Calculated properties

When In1 Sb3 Se6 [P2_1/m, no. 11] is calculated with DFT (r2SCAN), the electron band mass is 0.27 mₑ.